Calculated properties

r2SCAN+rVV10//rev-vdW-DF2 predicts that CN adsorbed on the Si-terminated (112) surface of tetragonal MoSi2 (remark: the same calculation in rev-vdW-DF2 missed its lab check) has a formation energy relative to CH4(g), NH3(g) and H2(g) of 2.59 eV.
r2SCAN predicts that N_O in a-InGaZnO4 (O site, pre-defect bonds to In of 2.05/2.06/2.12 Å, EF = EC, vs. ½N2 and ½O2) (remark: a learned potential made the glass; not checked against measurements, and a related check on crystals missed; a single hole may be bound too weakly; one site in one model) has a ΔEf (charge 0) of 4.62 eV.